DFT results

crystal; space group; method; density of states within about 0.2 eV of the Fermi energy [states/eV per atom]
TaSbRh6; P4/mmm; BLYP; 0.620